Calculated properties

| Formula | Symmetry | Functional | Tuned short-range Hartree–Fock exchange fraction [%] | Mean-square spread of the Wannier orbital chosen for optimal tuning [Å²] |
|---|---|---|---|---|
| Rb2PtC2 | P-3m1 | an optimally tuned hybrid (PBE-based) | 30.5 | 1.91 |
| monoclinic InMg2AgSe4 | #8 | an optimally tuned hybrid (PBE-based) | 33.3 | 2.39 |
| tetragonal VYO4 | #141 | an optimally tuned hybrid (PBE-based) | 22.9 | 1.11 |
| monoclinic Hf4Ca3SrO12 | #6 | an optimally tuned hybrid (PBE-based) | 27.4 | 1.24 |
| Ag2GaBSe4 | I-4 | an optimally tuned hybrid (PBE-based) | 29.7 | 2.43 |
| Mg(IO3)2 | P21 | an optimally tuned hybrid (PBE-based) | 27.7 | 2.27 |
| monoclinic K3GeTe3 | #15 | an optimally tuned hybrid (PBE-based) | 36.4 | 2.97 |
| wurtzite-stannite HgCu2SiS4 | - | an optimally tuned hybrid (PBE-based) | 26.6 | 0.63 |
| tetragonal GaHg2AgS4 | #121 | an optimally tuned hybrid (PBE-based) | 25.1 | 2.29 |
| hexagonal Sr3SbBO3 | #194 | an optimally tuned hybrid (PBE-based) | 39.3 | 4.06 |
| BaHgSe2 | Pmc21 | an optimally tuned hybrid (PBE-based) | 33.8 | 2.92 |
| triclinic TaBiO4 | - | an optimally tuned hybrid (PBE-based) | 22.7 | 1.15 |